First-principles data

strontium-doped HfO2, monoclinic P21/c polymorph, 3.12% cation-site substitution, 1.56% of O sites vacant as compensation, epitaxially strained to the (111) plane of the polar phase at +2% biaxial strain, in its own lowest-energy orientation, single Hf31SrO63 SQS | r2SCAN+rVV10 | effective coordination number of Sr: 5.7 | mean bond length of Sr: 2.409 Å | effective coordination number of Hf: 6.6 | mean bond length of Hf: 2.121 Å | effective coordination number of O: 3.3 | mean bond length of O: 2.121 Å